Simulation summary

DFT (PBEsol) run on bixbyite In2O3 (Ia-3), interstitial H, charge +1 finished: separation between hydrogen and its 3rd closest neighbouring indium atom = 2.62 Å, H–In stretching force constant for the 3rd nearest In atom = 1.6 eV/Å²
DFT (PBEsol) run on zinc-blende InP (F-43m), H on P's site, charge +2, H relaxed off the site finished: d(H–In) for the 2 closest In neighboring H or its starting site = 2.08 Å, H–In bond-stretching force constant k (2 closest In among the neighbours of H and of its original site) = 0.5 eV/Å², hydrogen–indium separation for the 3rd to 4th closest In atoms in the combined coordination environment of H and its starting site = 3.70 Å, radial force constant for the 3rd to 4th shortest H–In contacts (counting In atoms neighbouring H or its unrelaxed site) = -0.2 eV/Å²